Formula; Symmetry; Case; Theory; Remark; Result
Si2CN4; Aea2; interstitial Ru, with the pure elements as reservoirs; HSE06; "a lower state may be missing; a hybrid suits this metal reservoir poorly; not checked against measurements"; "formation energy with Fermi level at valence band top (charge -1) 7.14 eV; formation energy with Fermi level at valence band top (charge -2) 11.06 eV; formation energy with Fermi level at valence band top (charge -3) 16.24 eV; formation energy with Fermi level at valence band top (charge -4) 21.46 eV"
monoclinic Al7GaN8; Cm, #8; Sc_Ga defect, ordered alloy, at the chemical-potential limit that minimizes the defect formation energy, μ_Sc = -3.06 eV and μ_Ga = 0 eV referenced to the elements; r2SCAN with HSE06 band edges; not checked against measurements; "formation energy with Fermi level at valence band top (charge 0) 1.28 eV; formation energy with Fermi level at valence band top (charge -1) 6.89 eV; formation energy with Fermi level in mid gap 1.28 eV"
rhombohedral Sb2Te3; R-3m; Pb on Sb's site, in the growth that favours it most, with chemical potentials relative to the elements of -0.97 eV for Pb and -0.33 eV for Sb; r2SCAN+rVV10 with HSE06 band edges; "an unsure finite-size correction; not checked against measurements"; "formation energy with Fermi level at valence band top (charge -1) 0.11 eV; formation energy with Fermi level in mid gap -0.10 eV"
zinc-blende ZnSe; F-43m; Sr on Zn's site, with the pure elements as reservoirs; HSE06; "not converged with the cell's size; not checked against measurements"; formation energy with Fermi level at valence band top (charge +1) -0.90 eV
zircon-type O4SiZr; -; Ce_Si defect, using elemental reference phases for the atomic chemical potentials; HSE06; "a hybrid suits this metal reservoir poorly; not checked against measurements"; formation energy with Fermi level at valence band top (charge -3) 19.35 eV
cubic CdMg3Te4; P-43m, #215; Rh_Cd defect, ordered alloy, at the chemical-potential limit that minimizes the defect formation energy, μ_Rh = -0.04 eV and μ_Cd = -0.26 eV referenced to the elements; r2SCAN+rVV10 with HSE06 band edges; "the defect may not keep this charge in a larger cell; an unsure finite-size correction; not checked against measurements"; formation energy with Fermi level at valence band top (charge +3) 1.94 eV
B-O5Ta2; -; Br_O defect, at the 4e position coordinated by 2 Ta atoms, mean bond length 1.91 Å, optimal growth conditions for incorporation, with Br and O chemical potentials of -1.44 and -4.29 eV referenced to the pure elements; r2SCAN with HSE06 band edges; "an unsure finite-size correction; not checked against measurements"; "formation energy with Fermi level at valence band top (charge +7) -7.93 eV; formation energy with Fermi level at valence band top (charge +6) -6.26 eV; formation energy with Fermi level at valence band top (charge +5) -5.16 eV"
wurtzite CdS; P63mc, #186; Bi_Cd defect, under the most favourable growth conditions for the dopant, Δμ_Bi = 0 eV and Δμ_Cd = -0.81 eV relative to the elemental phases; r2SCAN+rVV10 with HSE06 band edges; not checked against measurements; "formation energy with Fermi level at valence band top (charge +2) -0.50 eV; formation energy with Fermi level at valence band top (charge +1) -0.63 eV; formation energy with Fermi level in mid gap 0.49 eV"
rhombohedral BaO3Ti; -; Rh_Ba defect, using elemental reference phases for the atomic chemical potentials; HSE06; "a hybrid suits this metal reservoir poorly; not checked against measurements"; formation energy with Fermi level at valence band top (charge -1) 9.86 eV
Te-I; -; K_i defect, optimal growth conditions for doping, K at -2.17 eV on a chemical-potential scale where the pure element is 0; r2SCAN+rVV10 with HSE06 band edges; "an unsure finite-size correction; a lower state may be missing; not converged with the cell's size; not checked against measurements"; "formation energy with Fermi level at valence band top (charge +1) 1.59 eV; formation energy with Fermi level in mid gap 1.90 eV"
cubic Al3As4In; P-43m, #215; Cu_Al defect, ordered alloy, at the chemical-potential limit that minimizes the defect formation energy, μ_Cu = 0 eV and μ_Al = -1.24 eV referenced to the elements; r2SCAN with HSE06 band edges; "the defect may not keep this charge in a larger cell; not checked against measurements"; formation energy with Fermi level at valence band top (charge +2) 2.06 eV
rhombohedral GaInO4Zn; R3m, #160; Ca_In defect, under the most favourable growth conditions for the dopant, Δμ_Ca = -5.47 eV and Δμ_In = -2.98 eV relative to the elemental phases; r2SCAN with HSE06 band edges; not checked against measurements; formation energy with Fermi level at valence band top (charge +1) 2.03 eV
cubic AlGa3P4; P-43m, #215; Mo_Ga defect, ordered alloy, at the chemical-potential limit that minimizes the defect formation energy, μ_Mo = -0.47 eV and μ_Ga = -0.1 eV referenced to the elements; r2SCAN with HSE06 band edges; not checked against measurements; "formation energy with Fermi level at valence band top (charge +2) 2.15 eV; formation energy with Fermi level at valence band top (charge +1) 1.77 eV; formation energy with Fermi level at valence band top (charge 0) 2.86 eV; formation energy with Fermi level at valence band top (charge -1) 4.55 eV; formation energy with Fermi level at valence band top (charge -2) 7.16 eV; formation energy with Fermi level at valence band top (charge -3) 10.10 eV"
InAl3P4; P-43m; interstitial Cl, an ordered alloy, in the growth that favours it most, with chemical potentials relative to the elements of -1.88 eV for Cl; r2SCAN with HSE06 band edges; "a lower state may be missing; the guest may have taken a host atom's site; an unsure finite-size correction; not checked against measurements"; formation energy with Fermi level at valence band top (charge +3) 2.42 eV
cubic AlAs4In3; P-43m, #215; Li_Al defect, ordered alloy, at the chemical-potential limit that minimizes the defect formation energy, μ_Li = -1.15 eV and μ_Al = -1.22 eV referenced to the elements; r2SCAN+rVV10 with HSE06 band edges; not checked against measurements; "formation energy with Fermi level at valence band top (charge -2) 2.47 eV; formation energy with Fermi level in mid gap 1.43 eV"
zinc-blende SZn; F-43m, #216; Sb_Zn defect, under the most favourable growth conditions for the dopant, Δμ_Sb = 0 eV and Δμ_Zn = -1.46 eV relative to the elemental phases; r2SCAN with HSE06 band edges; not checked against measurements; "formation energy with Fermi level at valence band top (charge +2) -0.25 eV; formation energy with Fermi level at valence band top (charge +1) 0.30 eV; formation energy with Fermi level at valence band top (charge 0) 2.50 eV; formation energy with Fermi level at valence band top (charge -1) 5.47 eV; formation energy with Fermi level at valence band top (charge -2) 9.01 eV; formation energy with Fermi level in mid gap 1.98 eV"
monoclinic BiSbTe3; P2/m, #10; Al_Sb defect, ordered alloy, at the chemical-potential limit that minimizes the defect formation energy, μ_Al = -1.28 eV and μ_Sb = -0.29 eV referenced to the elements; r2SCAN+rVV10 with HSE06 band edges; "an unsure finite-size correction; not checked against measurements"; "formation energy with Fermi level at valence band top (charge 0) 0.43 eV; formation energy with Fermi level in mid gap 0.43 eV"
alpha-NbO2; -; N_i defect, optimal growth conditions for doping, N at -1.32 eV on a chemical-potential scale where the pure element is 0; r2SCAN with HSE06 band edges; "a lower state may be missing; not converged with the cell's size; not checked against measurements"; "formation energy with Fermi level at valence band top (charge +1) 1.93 eV; formation energy with Fermi level at valence band top (charge -1) 4.00 eV"
Ta3N5; Cmcm; Re on Ta's site, on the 8f site with 6 N neighbours at a mean 2.09 Å, with chemical potentials relative to the elements of 0 eV for Re and -1.68 eV for Ta; r2SCAN with HSE06 band edges; "the defect may not keep this charge in a larger cell; not checked against measurements"; formation energy with Fermi level at valence band top (charge -3) 9.28 eV
wurtzite OZn; -; B_O defect, using elemental reference phases for the atomic chemical potentials; HSE06; "an unsure finite-size correction; not checked against measurements"; formation energy with Fermi level at valence band top (charge +5) -2.62 eV
stibnite S3Sb2; -; C_S defect, Wyckoff position 4c, coordinated by 3 Sb at an average distance of 2.72 Å, most favourable growth conditions, Δμ_C = 0 eV and Δμ_S = -0.53 eV relative to the elemental phases; r2SCAN+rVV10 with HSE06 band edges; not checked against measurements; "formation energy with Fermi level at valence band top (charge -1) 4.82 eV; formation energy with Fermi level at valence band top (charge -2) 5.39 eV; formation energy with Fermi level in mid gap 3.56 eV"
cubic MgSe4Zn3; P-43m, #215; As_Mg defect, ordered alloy, at the chemical-potential limit that minimizes the defect formation energy, μ_As = -0.01 eV and μ_Mg = -2.72 eV referenced to the elements; r2SCAN with HSE06 band edges; "the defect may not keep this charge in a larger cell; an unsure finite-size correction; not checked against measurements"; formation energy with Fermi level at valence band top (charge +3) -0.20 eV
hexagonal CdSe; -; Re_Cd defect, Δμ_Re = 0 eV, Δμ_Cd = 0 eV, relative to the elemental phases; r2SCAN+rVV10 with HSE06 band edges; not checked against measurements; "formation energy with Fermi level at valence band top (charge +3) 2.20 eV; formation energy with Fermi level at valence band top (charge +2) 2.47 eV; formation energy with Fermi level at valence band top (charge +1) 3.19 eV; formation energy with Fermi level at valence band top (charge 0) 4.62 eV; formation energy with Fermi level in mid gap 3.98 eV"
monoclinic Al7BN8; Cm, #8; Cl_i defect, ordered alloy, at the chemical-potential limit that minimizes the defect formation energy, μ_Cl = -1.63 eV referenced to the element; r2SCAN with HSE06 band edges; "a lower state may be missing; the host itself is unstable; the chemical potentials are unsure; not checked against measurements"; "formation energy with Fermi level at valence band top (charge -2) 13.19 eV; formation energy with Fermi level at valence band top (charge -3) 18.27 eV"